First-principles data

* the gas-phase addition MoO2I2 + N2H4 → MoO(NH2NH)(OH)I2: transition-state theory with Eckart tunneling on ωB97M-V//ωB97X-D3(BJ) (remark: not checked against measurements; may be far slower at low pressure) decadic logarithm of the fraction of reactive collisions in the infinite-pressure limit at 100 °C -13.4, decadic logarithm of the fraction of reactive collisions in the infinite-pressure limit at 200 °C -12.0, decadic logarithm of the fraction of reactive collisions in the infinite-pressure limit at 300 °C -11.0, decadic logarithm of the fraction of reactive collisions in the infinite-pressure limit at 400 °C -10.2
* ClF3 adsorbed on Si(100)-(2×1), with one NH2 and one H on each dimer, and every NH2 on the same side of the row, coverage 0.85 per nm², reacted: split into Cl (on Si) and 3 × F (on Si), 3 Cl-F bonds opened: r²SCAN+rVV10 (remark: not checked against measurements; other products may be lower) reactive chemisorption energy, gas-phase reference (negative = exothermic) -11.19 eV
* TiN (Fm-3m), freestanding NW (wire axis ∥ [100], D = 0.59 nm), 12 atoms/cell, cell formula Ti₆N₆, 300 K, I ∥ wire axis: PBEsol on rescaled r²SCAN geometries (remark: not checked against measurements) ballistic conductance Gb 4.98 G₀, Sharvin conductance per unit cross section GSh/A 1.46 ×10¹⁵ S/m², ballistic conductance per unit area relative to bulk 1.28, conductivity relative to bulk at the same constant relaxation time 0.990
* adsorbate-free Ru(0001), surface Ru atom (bonded to 9 Ru, and to Cl of the adsorbate; level with the adsorbate-free surface's top heavy atom; one of 7 alike) beside reacted Si2Cl6 (split into ClSi (on Ru), 3 × Cl (on Ru) and Cl2Si (on Ru)), adsorption density 0.99 nm⁻²: r²SCAN+rVV10 (remark: other products may be lower) shortest Ru–Ru bond 2.56 Å, largest bonded Ru–Ru distance 2.73 Å, distance from surface Ru to the bonded Cl atom of the adsorbate 2.46 Å
* MoBr₄ on the (321) surface of molybdenum: RPBE//rev-vdW-DF2 (remark: the same calculation in rev-vdW-DF2 missed its lab check) E_ads (negative if bound) -4.36 eV, formation energy w.r.t. Mo(s) + HBr(g) + H₂(g) -5.40 eV
* PtSi (Pnma), free-standing 0.56 nm thick (100) film, 8 atomic layers, both faces Si-terminated and cut 0.96 Å above the next Pt layer, 300 K, current along [010]: RPBE on rescaled r²SCAN geometries (remark: not checked against measurements) ballistic conductance per unit width at E − EF = -0.2 eV 5.88 G₀/nm, ballistic conductance per unit width at E − EF = -0.1 eV 6.27 G₀/nm, ballistic conductance per unit width at E − EF = +0.1 eV 4.58 G₀/nm, ballistic conductance per unit width at E − EF = +0.2 eV 4.47 G₀/nm
* layer of adsorbed NH on Si/Ti-terminated C54-phase TiSi₂(131) (lattice parameters a < b < c), slab cell with a surface area of 1.11 nm²: rev-vdW-DF2 (remark: the surface itself rearranges) work function at a coverage of 10.9 per nm² 2.83 eV, Δq_Bader per adsorbate (mean, negative for electron gain) at 10.9 nm⁻² -1.44 e, work function at a coverage of 12.7 per nm² 2.93 eV, Δq_Bader per adsorbate (mean, negative for electron gain) at 12.7 nm⁻² -1.43 e, work function at a coverage of 14.5 per nm² 2.89 eV, Δq_Bader per adsorbate (mean, negative for electron gain) at 14.5 nm⁻² -1.45 e
* diamond-cubic Ge (Fd-3m), interstitial C, net spin 0 μB at charge 0 and 1 μB at charge -1: DD-r²SCAN + one-dimensional multiphonon theory with HSE06 coupling (remark: the spin is unsure; a lower electronic state was found; the carrier changes its orbital on the way; one vibration describes it poorly; other routes probably dominate; such values missed their lab check badly, and real capture can be far faster) direct NMP hole capture cross section, 300 K, charge state -1 1.2e-16 cm²
* electron-induced heterolytic cleavage PI₂ → PI⁺ + I⁻ in the gas phase: B2GP-PLYP-D3(BJ)//ωB97X-D3(BJ) (remark: not checked against measurements) reaction threshold energy from thermochemistry at 0 K 7.67 eV
* amorphous SiO₂ with a methylated surface, used as a model of SiOCH, having 2.8 Si-CH₃ and 1.4 OH per square nanometer, reaction OH* + AcOH → OAc* + H2O (AcOH = acetic acid), 1.45 nm² supercell, gas pressure 10 Pa: transition-state theory on optB88-vdW//r²SCAN+rVV10 (remark: r2SCAN+rVV10 missed its lab check on sticking probabilities; a lower, reacted state exists; one patch of a glass that a learned potential made; the slab may have a lower form) log10(r_net / s⁻¹) per site at 150 °C, competing reactions neglected -0.7, log10(r_net / s⁻¹) per site at 250 °C, competing reactions neglected -0.8, log10(r_net / s⁻¹) per site at 350 °C, competing reactions neglected -0.8, log10(r_net / s⁻¹) per site at 450 °C, competing reactions neglected -0.9
* C₃H₂O₄²⁻ binding to [Au(H₂O)₄]³⁺ in water to give [Au(C₃H₃O₄)(OH)(H₂O)₂]⁺ with release of H₂O, ligand, in any protonation state: malonate: LC-ωPBE-D3(BJ)/SMD//B3LYP-D4 with no outer waters (remark: the same calculation in ωB97M-V/SMD missed its lab check; the method's mean absolute error on like measurements is 8.8 log units) lg K for complex formation at 25 °C 42.6
* Si₂₇C₁₈O₄₅H₅₄ supercell representing low-k OSG (SiCOH) with 2 terminal methyls per 3 Si, reaction Si-CH3 + HF → Si-F + CH4 of one molecule with one Si-CH3 bond, at one 1.84 Å bond picked for a low product, with the attacked Si bonded to 3 O and 1 C, and the leaving C to 3 H and 1 Si at angles of 107°, 112° and 113° to the bond, at the transition state: r²SCAN+rVV10 (remark: the glass is a bond-switching model) wavenumber of the imaginary mode with the remaining glass immobilised 567 1/cm, distance between the attacked Si and the leaving C 2.08 Å, Si–F distance (attacked atom to the molecule's F) 2.01 Å, distance between the F of the molecule and the transferred H 1.29 Å, d(C_leaving–H_transferred) 1.26 Å
* the reaction IrF6* + AlH2* → IrF5* + AlH2F* on Ir(111): rev-vdW-DF2 (remark: a lower path, on which other bonds change too, may exist) TS Ir···F distance (bond cleavage) 2.56 Å, F-Al bond length in the transition state (forming bond) 3.35 Å, imaginary frequency of the transition state (magnitude, rigid slab) 116 1/cm, total net Bader charge of the adsorbed species in the TS geometry -0.28 e, ZPE difference between transition state and initial state -0.02 eV
* amorphous Si₂₈B₂₄N₅₄C₈H₁₀ cell representing SiBCN with 8 at.% H, one N2 molecule, most stable site in a single supercell, center 3.09 Å from the nearest unperturbed host atom, shortest guest–host distance d(N–H) = 2.66 Å, static: r²SCAN+rVV10 (remark: the glass is a bond-switching model; bonds of the glass change; for the intact gas, which may also react with the glass; counted from a lower form of the glass) highest harmonic normal-mode frequency of the gas species with the glass network fixed 2480 1/cm, harmonic vibrational frequency of the guest's 2nd highest mode with the glass atoms frozen 180 1/cm, ω_harm of the guest (3rd highest mode, fixed host) 140 1/cm, 4th largest harmonic wavenumber of the guest species with the host immobilized 100 1/cm, 5th largest harmonic wavenumber of the guest species with the host immobilized 70 1/cm
* Al/Ta co-substituted rutile TiO₂ (1 Al and 1 Ta per 8 f.u., each replacing one Ti), most stable candidate in the search, 0% biaxially strained (001) layer with Cm symmetry, rutile prototype axes with b ≥ a: DFT (LDA) (remark: the same calculation in PBEsol on the r2SCAN+rVV10 structure missed its lab check) optical relative permittivity parallel to a 6.56, ion-clamped dielectric constant along b 6.56, ε∞ along c 7.56
* aqueous cleavage of the Si-O bond of SiF3-OSi(CH3)3 (a cluster model of a silylated oxide or low-k film) by HF, 3 extra explicit H2O, [etchant] = 1 M, associative pathway: r²SCAN-D4/SMD//B3LYP-D4 (remark: this method missed its lab check) complexation free energy at 25 °C (reactant complex minus separated reactants) 24.2 kJ/mol, ΔG(separated reactants → TS1) for Si-F formation with 2 H transfers at 25 °C 36.0 kJ/mol, Gibbs free energy at 25 °C of adduct intermediate Int1 referenced to the infinitely separated reactants 9.8 kJ/mol, ΔG‡ of TS2 measured from the separated reactants at 25 °C (Si–O formation with 2 H transfers) 29.4 kJ/mol, free energy of intermediate 2 (an adduct) with respect to the isolated reactants at 25 °C 3.2 kJ/mol, G_rel of the 3rd TS (Si–O bond scission with H transfer, T = 25 °C, zero at isolated reactants) 40.3 kJ/mol
* Sb-doped InGaZnO₄ (R3m, 11.1% of Zn sites substituted, 1.4×10²¹ cm⁻³), periodically doped crystal, Ga and Zn segregated by layer, neutral dopants, cell held at the pristine r2SCAN size and shape, no spin-orbit interaction: DFT-r2SCAN (remark: the same calculation in HSE06 missed its lab check) BM shift (undoped host, RBA, same electron density n) 1.350 eV, rigid-band conductivity effective mass of the pure host at the same free-electron density 0.467 mₑ, ħω_p (unscreened, undoped host in the RBA, equal electron density) 2.01 eV
* amorphous InGaZnO4, O atom (of a hydroxyl; neighbours Ga at 2.15 Å (which has 3 O), In at 2.30 Å (5 O), In at 2.40 Å (6 O); H at 0.973 Å; 0.97 Å from the defect) at interstitial H (charge -1; as a hydroxyl; nearest metals In at 2.5 Å, Ga at 2.6 Å, Ga at 2.7 Å, In at 2.8 Å and Ga at 2.9 Å): DFT-r2SCAN (remark: such values missed their lab check; a learned potential made the glass; metals trap two of the electrons, and in HSE06 such forms are almost never as stable as charge +1) oxygen-17 quadrupolar coupling C_Q -5.05 MHz, ηQ 0.40
* a-In–Ga–Zn–O with cation ratio In:Ga:Zn = 1:3:2, O atom (bonded to 2 In, 1 Ga and 1 Zn; to 2 In and 1 Ga without the defect; 2.58 Å from the defect) at interstitial H (charge -1; as H on metal; nearest metals Zn at 1.6 Å, Ga at 2.2 Å, Zn at 2.7 Å, Ga at 2.9 Å and In at 3.0 Å): LAK on r²SCAN geometries (remark: such values missed their lab check; a learned potential made the glass; usually not the lowest form at this charge) oxygen-17 quadrupolar coupling C_Q 2.78 MHz
* unimolecular decomposition of AsFCl₂(g) to AsCl₂(g) and F(g): ωB97M-V//ωB97X-D3(BJ) (remark: not checked against measurements) energy required to break the bond at T = 0 K 4.51 eV
* interstitial H defect in the near-interface region of a HfO₂/SiO₂/Si₀.₇₅Ge₀.₂₅(001) stack with the Si₀.₇₅Ge₀.₂₅ strained to match Si, in Si₀.₇₅Ge₀.₂₅, 6.6 Å from the lower Si₀.₇₅Ge₀.₂₅(001)/SiO₂ interface (no. 4), bonded to 2 Si for q = +1 and 1 Si for q = -1: DFT-HSE06 (remark: one site in one model; this method missed its lab check) isotropic part of the 29Si hyperfine tensor at the atom with the largest spin, charge state 0 -137.9 MHz
* LaCl₃ (10-10) surface, reaction La* + 3 Cl* + CO(g) → La vacancy + LaCl3(CO)(g) at a top La atom (originally bonded to 8 Cl), 1.96 nm² slab cell: rev-vdW-DF2//r²SCAN+rVV10 (remark: not checked against measurements) ΔE_rxn per atom removed (overall reaction) 4.01 eV
* As in place of one Mo atom 1.2 Å below the Si-terminated hexagonal MoSi2(10-11) surface, As relaxes off the site: rev-vdW-DF2 (remark: this method missed its lab check on pure metals; a host atom moved far off its site; metastable, as the impurity lies lower away from the site) reaction energy of As-for-Mo substitution by AsH₃ gas, with 3/2 H₂(g) and solid Mo as by-products 0.73 eV, seg. energy (ref. like site at depth 4.6 Å, negative favors this site) -3.10 eV
* the aqueous cleavage of the Si-N bond of Si(OH)F2-NHSiH3 (a cluster model of silicon nitride) by F⁻, 3 further explicit waters, etchant at 1 mol/L, associative path: ωB97M-V/C-PCM//B3LYP-D4 (remark: this method missed its lab check; the change with temperature is unreliable; ωB97M-V's Si-N barriers are far below those from measured etch rates) base-10 logarithm of the per-bond Eyring rate in s⁻¹ at 80 °C and an etchant concentration of 1 mol L⁻¹ 3.6
* pseudomorphic Ni/TiC(100) with a clean substrate surface, θ = 3 ML: r²SCAN+rVV10 work function 3.92 eV, d_min(first layer–C_sub) 1.86 Å, Bader charge per atom in the first layer 0.01 e, top-layer spin magnetic moment per atom (Hirshfeld, absolute value) 0.75 Bohr magnetons, surface d-band center vs. EF, top layer -1.51 eV
* α-MoO₃(010) following HF adsorption on the bare surface to θ = 3.1 nm⁻², reaction HF(g) → HF(surface, split or whole), 1.29 nm² slab cell: RPA@PBEsol//r²SCAN+rVV10 (remark: not checked against measurements; the slab may be too thin) mean energy of reaction for building up this coverage from zero -0.30 eV
* isolated neutral Li–Te atom pair, lowest-lying state found, central collision (b = 0), energy in the centre-of-mass frame: scalar-relativistic r²SCAN (remark: not checked against measurements) r_min at 1 eV 1.712 Å, r_min at 3 eV 1.579 Å, r_min at 10 eV 1.331 Å, r_min at 30 eV 1.045 Å, r_min at 100 eV 0.766 Å, r_min at 300 eV 0.542 Å
* gaseous Me2NNH2, name: 1,1-dimethylhydrazine: ωB97M-V//ωB97X-D3(BJ) ionization energy without geometry relaxation 8.80 eV, AIE 7.17 eV
* Al(CH₃O)(CH₃)(a) → Al(CH₃O)(a) + CH₃(a) at the Al-terminated Al₃Ta(110) surface: harmonic transition-state theory on r²SCAN+rVV10//rev-vdW-DF2 (remark: the same calculation in rev-vdW-DF2 missed its lab check on barriers) log10 kf(200 °C) in s⁻¹ 0.6, log10 kf(300 °C) in s⁻¹ 2.6, log10 kf(400 °C) in s⁻¹ 4.0, log10 kb (s⁻¹ per site, unit coverages) at 300 °C 12.1
* W substituting for Ni at the (110) twin boundary in MnP-type NiSi, 2.94 solute atoms per nm²: DFT-r2SCAN minimum W-Si distance 2.41 Å, minimum W-Ni distance 2.55 Å, W solute Bader net charge 0.25 e, normal expansion relative to the clean grain boundary 0.16 Å
* ligand-exchange pathway from RuF₅ + AlH₃ to RuHF₄ + AlH₂F in the gas phase: PW6B95-D3(BJ)//ωB97X-D3(BJ) (remark: not checked against measurements) H(products) − H(reactants) at 298 K -273.9 kJ/mol
* β-Si₃N₄(0001) with 6.0 OH/nm² and 6.0 NH/nm², reaction O-H* + Hf(NMe2)4 → O-Hf(NMe2)3* + HNMe2 (Hf(NMe2)4 = tetrakis(dimethylamido)hafnium) at a full inhibitor layer of bis(dimethylamino)dimethylsilane (bound by SiMe2(NMe2)2 + H* → SiC4H12N* + C2H7N; 2.0 per nm²), less one molecule per cell,, in-plane cell area 1.50 nm²: HSE06-D3(BJ)//r²SCAN+rVV10 (remark: not checked against measurements; an unconfirmed saddle; the slab has a lower form) transition-state energy relative to the separated reactants -1.18 eV, Ea from the adsorbed state 0.02 eV, shift of the transition-state energy by the inhibitor, inhibited less uninhibited surface, each at its best site -0.18 eV